When a rhombohedral AlNbN2(11-20) slab [R-3m] (8.7 Å film) is calculated with r2SCAN, the mean nearest-neighbour (NN) spacing is 1.992 Å, the film thickness t from the outermost nuclear positions is 7.271 Å and the shortest interatomic distance is 1.881 Å. We ran r2SCAN on a hexagonal PdAg3(11-20) slab [P-6m2] (5.6 Å film) and found that its mean nearest-neighbour (NN) spacing is 2.746 Å, its film thickness t from the outermost nuclear positions is 4.146 Å and its shortest interatomic distance is 2.704 Å. We ran PBE on a MnP-type PtSi(1 0 0) slab (8.5 Å film) and found that its mean nearest-neighbour (NN) spacing is 2.400 Å, its film thickness t from the outermost nuclear positions is 7.449 Å and its shortest interatomic distance is 2.362 Å. We ran PBEsol on a (001)-oriented film of PtNi2 (about 12 Å thick ({110} on the underlying cubic axes), with Pd for the outermost Ni) and found that its mean nearest-neighbour (NN) spacing is 2.563 Å, its separation of the outermost nuclei along the surface normal is 10.72 Å and its first-neighbor distance from a substitutional site to the film's host atoms is 2.680 Å.